DFT results

europium zinc hydride (EuZnH4) (#62) | r²SCAN | magnetisation: 1.23 T
kesterite-type CZTSe | r²SCAN | elastic constant (C11): 85.9 GPa | elastic constant (C12): 53.4 GPa | elastic constant (C13): 53.1 GPa | elastic constant (C33): 85.8 GPa | elastic constant (C44): 37.4 GPa | elastic constant (C66): 37.4 GPa
Rb2HPO3 (#62) | r²SCAN | field gradient Vzz (H): 1.58 ×10²¹ V/m² | field gradient's asymmetry (H): 0.02 | quadrupole coupling size (H): 0.109 MHz | highest NQR line (H): 0.083 MHz | field gradient Vzz (P): 2.86 ×10²¹ V/m² | field gradient's asymmetry (P): 0.10
Cs2CaH2F2 (#139) | r²SCAN | field gradient Vzz (Cs): 0.24 ×10²¹ V/m² | field gradient's asymmetry (Cs): 0.00 | quadrupole coupling size (Cs): 0.020 MHz | highest NQR line (Cs): 0.004 MHz | field gradient Vzz (Ca): 0.80 ×10²¹ V/m² | field gradient's asymmetry (Ca): 0.00
K4W2OCl10 (#139) | r2SCAN+U+rVV10 | largest spin moment within a sphere: 0.84 μB
cesium ytterbium sulfide (CsYbS2) (#194) | r2SCAN+rVV10 | elastic constant (C11): 78.9 GPa | elastic constant (C12): 25.9 GPa | elastic constant (C13): 27.2 GPa | elastic constant (C33): 90.8 GPa | elastic constant (C44): 24.7 GPa
Co-Pd-Au compound CoPd3Au (#8) | r²SCAN | formation energy: -0.02 eV/atom
Mg-Ag-Ga compound Mg4AgGa5 (#123) | r²SCAN | mean Bader basin volume (Mg): 6.6 Å³ | mean Bader basin volume (Ag): 18.2 Å³ | mean Bader basin volume (Ga): 27.0 Å³